Compound, Symmetry, Case, Functional, Remark, Density of states within about 0.4 eV of the Fermi level [states/eV per atom]
Nb2W2STe7, P3m1, "neutral Li interstitial, 36-atom cell", r2SCAN+SOC, -, 0.426
tetragonal SbTaTi2, P42/mmc, "V_Sb^0, calculated in a cell of 32 atoms", r2SCAN meta-GGA, -, 1.281
orthorhombic HfN4NbTi2, Cmmm, "B_N (next to 2 Hf, 2 Nb and 2 Ti), 1 in every 16 substituted", HSE06 hybrid DFT, -, 0.307
trigonal InNb6S8, P3, "S_i^0, calculated in a cell of 30 atoms", HISS, "doubtful: the average over energy may be far from the value at the Fermi level itself, and can even change the other way", 0.089
hexagonal HfPd6Ta, P63/mmc, "V_Hf^0, calculated in a cell of 48 atoms", r2SCAN+D3(BJ)-ATM, -, 0.287
tetragonal Ag2CuInS4, I-4, "Li_i^0, calculated in a cell of 32 atoms", r2SCAN+SOC, -, 0.588
tetragonal Co5Se8, I-4m2, -, r2SCAN+rVV10, -, 0.554
rhombohedral As2SbSn, R3m, "Bi_Sn, 1 in every 7 substituted", DFT-LDA, -, 0.374